DFT results

monoclinic HfO2 (P21/c) alloyed with Al and V at 9.38% and 9.38% of the metal sites, respectively, unstressed, disorder represented by a single Hf26Al3V3O64 quasirandom cell by r2SCAN+rVV10 => ⟨Z*⟩ of Al 3.28 e, ⟨Z*⟩ of Hf 5.21 e, ⟨Z*⟩ of V 5.37 e, ⟨Z*⟩ of O -2.52 e